Compound; Symmetry; System; Method; Remark; Result
wurtzite ZnO; P63mc, No. 186; Te_O, net spin 0 μB at charge +6 and 1 μB at charge +5; HISS; "the same atoms are lower as another defect; it has rearranged away from the named sites; one charge is never the lowest (negative U); an unsure charge correction; one vibration describes it poorly; from an extrapolated curve; such barriers missed their lab check, and real ones can be far lower"; "classical capture barrier from the configuration-coordinate curves (electron capture at charge +6) 0.14 eV; Marcus capture barrier (electron capture at charge +6) 0.07 eV; Marcus capture barrier (hole capture at charge +5) 0.05 eV"
atomic Cl adsorbed on Si-terminated NbSi2(10-12) precovered with 16.9 Nb per nm²; -; 1.53 nm² cell; RPBE//rev-vdW-DF2; "the same calculation in rev-vdW-DF2 missed its lab check on clean surfaces; the surface itself rearranges; the layer rearranges into a lower form than its reference; an adsorbed state may be short-lived; the layer is metastable"; "adsorption energy (negative if bound) -4.59 eV; change in adsorption energy from the clean surface (positive if weaker) -1.36 eV"
rutile GeO2; -; N_O-N_O pair, charge +1, spin 1/2, about C1 symmetry, nucleus: Ge with 5 O at 1.87 to 1.89 Å and 1 N at 2.08 Å, 3.11 Å from the atom with the most spin; HSE06; "this charge is never the stable one; the isotropic part lacks core polarization"; "principal ⁷³Ge hyperfine value (smallest in size) -20.3 MHz; principal ⁷³Ge hyperfine value (middle in size) -20.5 MHz; principal ⁷³Ge hyperfine value (largest in size) -26.0 MHz"
a free-standing (111) film of 6 cation layers cut from polar orthorhombic (Pca21) ZrO2; -; polar axis c, with 1 × (OH⁻ added on the positive face and H⁺ added on the negative face), doped with 2 N for O and 1 O vacancy per 46 Å² cell, dopants in the outermost cation layer at the polarization's positive face; r2SCAN+rVV10; "not checked against measurements; includes a lasting rearrangement of the host"; "mean change on doping in the bond vectors of cation layer 1 (counted from the polarization's positive face) 0.40 Å; mean change on doping in the bond vectors of cation layer 2 (counted from the polarization's positive face) 0.08 Å; mean change on doping in the bond vectors of cation layer 3 (counted from the polarization's positive face) 0.02 Å; mean change on doping in the bond vectors of cation layer 4 (counted from the polarization's positive face) 0.01 Å; mean change on doping in the bond vectors of cation layer 5 (counted from the polarization's positive face) 0.00 Å; mean change on doping in the bond vectors of cation layer 6 (counted from the polarization's positive face) 0.00 Å"
amorphous In-Zn mixed oxide with a molar In-to-Zn ratio of 2:1; -; "O atom (bonded to 1 In and 3 Zn; 3.56 Å from the defect) at interstitial H (charge -1; as H on metal; nearest metals Zn at 1.7 Å, In at 1.9 Å, Zn at 2.8 Å, Zn at 3.0 Å and Zn at 3.4 Å)"; r2SCAN; "not checked against measurements; a learned potential made the glass; usually not the lowest form at this charge; includes a lasting rearrangement of the glass; without the cell's charged background, about 0.2 eV higher per unit of positive charge; with the core hole its sign may differ"; "initial-state O 1s binding-energy shift (relative to its element's mean in the defect-free film) -0.20 eV; initial-state O 1s binding-energy shift (relative to the same atom without the defect) 0.10 eV"
gaseous SbCl3(thf); -; name: trichloro(tetrahydrofuran)antimony; G0W0@ωB97X-D3(BJ)//ωB97X-D3(BJ); -; binding energy of occupied level 1 (counted from the highest, with levels of like energy grouped) 10.0 eV
amorphous InGaZnO_x (In/Ga/Zn molar ratio 5/1/3); -; "Zn atom (neighbours O at 1.90, 1.94, 1.99 and 2.04 Å; nearest metal Zn at 3.08 Å; 2.09 Å from the defect) at an O vacancy (charge +2; the missing O was bonded to 3 In and 1 Zn; nearest metals Zn at 2.1 Å, In at 2.5 Å, In at 2.6 Å, In at 2.8 Å and Zn at 3.1 Å)"; HSE06 on r2SCAN geometries; "such values missed their lab check; a learned potential made the glass; includes a lasting rearrangement of the glass"; "quadrupole coupling C_Q of ⁶⁷Zn -21.7 MHz; field-gradient asymmetry η 0.31"
amorphous Ga-Zn mixed oxide with a molar Ga-to-Zn ratio of 1:2; -; O atom (neighbours Ga at 1.86 Å (which has 4 O), Ga at 1.94 Å (5 O), Zn at 2.10 Å (4 O)), defect-free, quenched sample 6, 1 eV broadening, energy scale calibrated to ZnO's measured peak; r2SCAN with half a core hole; "not checked against measurements; a learned potential made the glass"; "peak cross-section of the O K-edge absorption (1st of 3 peaks) 1.18 Mb; peak cross-section of the O K-edge absorption (2nd of 3 peaks) 1.10 Mb; peak cross-section of the O K-edge absorption (3rd of 3 peaks) 0.57 Mb"
4H-SiC(0001), with one OH on each top Si atom; -; ordered monolayer of the aminosilane C12H29NSi (O-H* + R-SiMe2(NMe2) → O-SiMe2R* + HNMe2, R = octyl), 2.04 molecules per nm², 1 per cell; r2SCAN+rVV10 on rev-vdW-DF2 geometries; "this kind of calculation missed its lab check; on the hexagonally stacked one of this polytype's two terraces; such changes were mostly too negative; the uncoated slab has two close forms, which differ in work function"; change in work function on coating (the step in the vacuum level, with no band bending) 0.08 eV
monoclinic (P21/c) HfO2 with Al on 3.12% of the cation sites, Y on 3.12% of the cation sites and compensating vacancies on 1.56% of the O sites; -; stress-free, one quasi-random Hf30AlYO63 cell; r2SCAN; not checked against measurements; "shortest edge of the pseudocubic cell 5.125 Å; middle edge of the pseudocubic cell 5.178 Å; longest edge of the pseudocubic cell 5.282 Å"
supported Bi_6 cluster on hydroxylated α-Al2O3(0001) at a bridging-OH density of 15.3 nm⁻²; -; unreacted with the surface; rev-vdW-DF2; "the same calculation in r2SCAN+rVV10 missed its lab check; the flat form isn't level"; energy of the heaped or upright form less the flat-lying form -1.42 eV
gas-phase formation of SiH3NHC(CH3)3 and HN(CH3)2 from SiH3N(CH3)2 and (CH3)3CNH2 by protonolysis; -; -; transition-state theory with Eckart tunneling on ωB97M-V//ωB97X-D3(BJ); this method missed its lab check on rates; "log10 of the reaction probability per collision (100 °C, high-pressure limit) -20.9; log10 of the reaction probability per collision (200 °C, high-pressure limit) -18.0; log10 of the reaction probability per collision (300 °C, high-pressure limit) -16.0; log10 of the reaction probability per collision (400 °C, high-pressure limit) -14.6"
gaseous CF3O; -; name: trifluoromethoxy radical; binary-encounter-Bethe (BEB) theory on G0W0 levels//ωB97X-D3(BJ); not checked against measurements; electron energy at the peak of the ionization cross section 119 eV
(111)-oriented Si slab terminated with one H per top atom and then given 2.6 I-for-H substitutions per nm²; -; recoil ejection of SiI from the surface, kick along the outward normal to the group SiI as a whole, which has 3 Si-Si bonds to the surface and whose Si lies 2.48 Å below the highest atom, 1.15 nm² cell at 0 K; PBEsol on r2SCAN geometries; the same calculation in r2SCAN missed its lab check on differences between elements' cohesive energies; frozen-atom removal energy (to take neutral SiI far away with every atom frozen) 6.17 eV
the reaction CH3OH* → CH3O* + H* on Rh(111) precovered with 1.9 (Cp) per nm²; -; 1.57 nm² cell; RPBE//rev-vdW-DF2; -; "activation barrier from the adsorbed reactant 0.94 eV; reverse activation barrier from the separately adsorbed products 0.69 eV"
orthorhombic NiSi; Pnma, No. 62; N occupying an off-center position inside the Ni vacancy, MnP type structure, 96-site supercell; r2SCAN; -; "Bader charge of N -2.19 e; shortest N-Si distance 1.80 Å; displacement of N off the lattice site 1.03 Å; coordination number of N 4; relaxation volume 3.0 Å³; lowest principal value of the elastic dipole tensor -0.8 eV"
near-interface oxygen interstitial in Al2O3/4H-SiC(0001); -; 0.5 Å into the amorphous Al2O3 from interface 2, the C face, (000-1), of 4H-SiC against Al2O3, bonded to 3 Al at charge 0, bonded to 4 Al at charge -2, Fermi level at the VBM of 4H-SiC, against O2 molecules; HISS; "one site in one model; includes a wider rearrangement of the stack; the defect moves or rebonds away from this site; not converged with the cell's size; not checked against measurements"; formation energy (charge 0) -2.57 eV
amorphous Ga-Zn mixed oxide with a molar Ga-to-Zn ratio of 2:1; -; "Ga atom (bonded to 4 O; 3.65 Å from the defect) at an O vacancy (charge 0; the missing O was bonded to 2 Ga and 1 Zn; nearest metals Zn at 1.5 Å, Ga at 1.6 Å, Ga at 1.8 Å, Ga at 3.1 Å and Ga at 3.3 Å)"; LAK on r2SCAN geometries; "such values missed their lab check; a learned potential made the glass"; quadrupole coupling C_Q of ⁷¹Ga 15.3 MHz
amorphous InGaZnO_x (In/Ga/Zn molar ratio 1/4/1); -; "O atom (bonded to 1 In, 2 Ga and 1 Zn; 2.52 Å from the defect) at interstitial H (charge -1; as H on metal; nearest metals Zn at 1.8 Å, In at 1.9 Å, Ga at 2.9 Å, Zn at 2.9 Å and In at 3.1 Å)"; r2SCAN; "not checked against measurements; a learned potential made the glass; usually not the lowest form at this charge; without the cell's charged background, about 0.2 eV higher per unit of positive charge; with the core hole its sign may differ"; "initial-state O 1s binding-energy shift (relative to its element's mean in the defect-free film) 0.10 eV; initial-state O 1s binding-energy shift (relative to the same atom without the defect) 0.00 eV"
shorted VN/PbTiO3/VN ferroelectric capacitor (tetragonal P4mm film, all layers (001)-oriented); -; 16 cation planes thick, ending in TiO2 below and PbO above, rock-salt VN strained to fit the film, abrupt single-domain model; LDA on r2SCAN+rVV10 geometries; "not checked against measurements; the electrode is strained by up to 5.3%; sensitive to spin; carriers spilled into the film in r2SCAN+rVV10, so barriers and fields reflect a pinned band edge, not the interface; electrons in the film probably pin an interface's barrier; sensitive to the k-mesh; such voltages were far off in lab checks, mostly with the wrong sign"; built-in voltage (top electron barrier minus bottom, at zero displacement field) -0.03 V
beta-Ga2O3; C2/m, No. 12; Si_Ga-Li_Ga pair, charge +1, spin 1, on the Ga site with 4 O at a mean 1.84 Å and the Ga site with 4 O at a mean 1.84 Å, about C1 symmetry, nucleus: Ga with 6 O at 1.93 to 2.07 Å, 2.03 Å from the atom with the most spin; PBEsol on HSE06 geometries; -; "quadrupole coupling eQVzz/h of ⁶⁹Ga 11.3 MHz; net spin on the atom (in its Voronoi cell) -0.007 electrons"
tetragonal Ta4N5; I4/m, No. 87; Ru_i diffusion; optB86b-vdW on r2SCAN geometries; "not checked against measurements; a lower path may be missing"; "migration barrier (in all three dimensions) 4.10 eV; solution energy at the highest saddle (against bulk Ru) 7.53 eV"
cubic LiF; Fm-3m, No. 225; in tension along [110], other stresses relaxed; r2SCAN; -; "stiffness of the softest long-wavelength acoustic wave (at 10% tensile strain) 16.5 GPa; stiffness of the softest long-wavelength acoustic wave (at 12.5% tensile strain) 10.0 GPa"
cubic ordered Ga0.875Al0.125As; F-43m, No. 216; Er_Al, an ordered alloy; r2SCAN with HSE06 band edges; -; only stable charge 0.00 e
amorphous HfO2 on amorphous SiO2; -; "Hf atom (bonded to 5 O at 1.95 to 2.20 Å and 1 H at 2.02 Å; bonded to the added H; 0.8 Å into the amorphous HfO2 from the interface) at an O vacancy with added H (charge +1; 1.2 Å into the amorphous HfO2 from the interface) in a stack"; PBEsol ΔSCF on HSE06 geometries; "atoms' shifts narrowly missed their lab check; one small model of the interface; the frozen core made Hf's shifts 21% too large in test molecules"; "core-level Hf 4f binding-energy shift (relative to the mean line inside the amorphous HfO2 without the defect) 0.29 eV; initial-state part of the Hf 4f shift (relative to the mean line inside the amorphous HfO2 without the defect) 0.18 eV; final-state (screening) part of the Hf 4f shift (relative to the mean line inside the amorphous HfO2 without the defect) 0.11 eV"
amorphous In-Ga oxide (In:Ga = 1:1); -; O atom (of those within 4 Å) whose 1s level changes most at an O vacancy (charge +2); r2SCAN with a full core hole; "such values missed their lab check; a learned potential made the glass; some sites aren't minima in HSE06; some sites include a lasting rearrangement of the glass"; "onset of the O K-edge absorption (where the cross-section reaches 0.25 Mb, with 1 eV broadening, calibrated to ZnO's measured peak, mean over the 3 sites where it's bonded to 3 In) 531.17 eV; onset of the O K-edge absorption (where the cross-section reaches 0.25 Mb, with 1 eV broadening, calibrated to ZnO's measured peak, mean over the 9 sites where it's bonded to 3 In and 1 Ga) 531.82 eV; onset of the O K-edge absorption (where the cross-section reaches 0.25 Mb, with 1 eV broadening, calibrated to ZnO's measured peak, mean over the 3 sites where it's bonded to 4 In) 531.60 eV; onset of the O K-edge absorption (where the cross-section reaches 0.25 Mb, with 1 eV broadening, calibrated to ZnO's measured peak, mean over the 9 sites where it's bonded to 1 In and 2 Ga) 532.30 eV; centroid of the O K-edge absorption (over 528 to 548 eV, with 1 eV broadening, calibrated to ZnO's measured peak, mean over 38 sites) 538.47 eV; centroid of the O K-edge absorption (over 528 to 548 eV, with 1 eV broadening, calibrated to ZnO's measured peak, lowest of 38 sites) 537.88 eV"
wurtzite Al0.67Sc0.33N(0001) film sandwiched between two Mo(110) electrodes under short-circuit boundary conditions; -; 8 cation planes thick, ordered alloy with zigzag chains of the rarer cation, bcc Mo strained to fit the film, single domain, with Ga in place of all the outermost cations at its top interface, polarized toward the top interface; RPBE on r2SCAN+rVV10 geometries; not checked against measurements; shift of the top interface's electron barrier from the stoichiometric interface's 0.54 eV
zinc-blende InP; F-43m; Tc on In's site, charge 0, atom: In with 4 P at 2.56 to 2.60 Å, 4.1 Å from the defect; r2SCAN; -; "Bader charge of In (ground state) 0.80 e; change in the Bader charge of In (from the perfect crystal) -0.02 e"
anatase TiO2 with 1 Zn for Ti and 2 Sb for Ti in 16 formula units; -; lowest arrangement found, stress-free, space group C2, the ideal anatase cell's axes a ≤ b, single domain at 0 K and fixed strain; r2SCAN+rVV10 with PBEsol's Born charges and ε∞; this method missed its lab check; "mean static permittivity 37.8; static permittivity along a 45.3; static permittivity along b 45.3; static permittivity along c 22.9"
amorphous InGaZnO_x (In/Ga/Zn molar ratio 3/1/1); -; "O atom (bonded to 2 In and 1 Zn; 3.66 Å from the defect) at an O vacancy holding one H (charge -1; as H on metal; the missing O was bonded to 3 In and 1 Zn; nearest metals In at 2.0 Å, Zn at 2.2 Å, In at 2.3 Å, In at 2.3 Å and Ga at 3.0 Å)"; HSE06 on r2SCAN geometries; "such values missed their lab check; a learned potential made the glass; it may ionize in a larger cell; metals trap two of the electrons, and in HSE06 such forms are almost never as stable as charge +1; includes a lasting rearrangement of the glass"; quadrupole coupling C_Q of ¹⁷O 6.25 MHz
surface obtained by adding 1.2 O atoms per nm² to bare Al(111); -; recoil ejection of AlO from the surface, kick along the outward normal to the group AlO as a whole with ligands that it shared with its neighbours, which has 9 Al-Al and 2 O-Al bonds to the surface and whose Al lies 0.76 Å below the highest atom, 0.83 nm² cell at 0 K; r2SCAN; this method missed its lab check on differences between elements' cohesive energies; frozen-atom removal energy (to take neutral AlO far away with every atom frozen) 6.69 eV
a Ga dangling bond (backed by three N) with Ge in place of the Ga near the interface of SiO2 on the polar faces of Al0.25Ga0.75N; -; 0.5 Å into the Al0.25Ga0.75N from interface 1, the metal face, (0001), of Al0.25Ga0.75N against SiO2; r2SCAN; "one site in one model; shallow levels aren't counted; the defect moves or rebonds away from this site; includes a wider rearrangement of the stack"; "stable charge with the Fermi level at the VBM of Al0.25Ga0.75N 2 e; stable charge with the Fermi level at the CBM of Al0.25Ga0.75N 0.00 e"